Calculated properties

We ran GGA-PBEsol on S substituting for Al at the Σ5 (310)[001] symmetric tilt grain boundary in CsCl-type NiAl (one solute atom per 0.78 nm²) (remark: not checked against measurements) and found that its minimum segregation energy over all sites, relative to a substitutional site in bulk NiAl (negative if bound) is -1.47 eV.